ThTi₂N₄ (Pnma, orthorhombic) by r²SCAN → net magnetic moment 0.0 μB/atom
MgMn₂PdO₆ (Cmmm, orthorhombic) by r2SCAN+U → net magnetic moment 0.6 μB/atom
PbHf2O5 (C2/m) by r²SCAN → net magnetic moment 0.0 μB/atom
Fe(OH)₂Cl (P-42₁m, tetragonal) by r²SCAN → net magnetic moment 0.0 μB/atom
PaAs₂ (P4/nmm, tetragonal) by GGA-PBEsol → net magnetic moment 0.0 μB/atom
Lu₂SeO₆ (P321, trigonal) by HSE → net magnetic moment 0.0 μB/atom
Li3MoO4(OH) (R3m) by r2SCAN+rVV10 → net magnetic moment 0.0 μB/atom
CdTe (P4/nmm, tetragonal) by GGA-PBE → net magnetic moment 0.0 μB/atom
CsCrBr2Cl (P4/mmm) by r2SCAN+rVV10 → net magnetic moment 0.8 μB/atom
TlYF₆ (P-6m2, hexagonal) by optB86b-vdW → net magnetic moment 0.0 μB/atom
Ba₂Hf₃O₈ (Cmmm, orthorhombic) by r2SCANh → net magnetic moment 0.0 μB/atom
Mg3ZrAu4 (Im-3m) by r²SCAN → net magnetic moment 0.0 μB/atom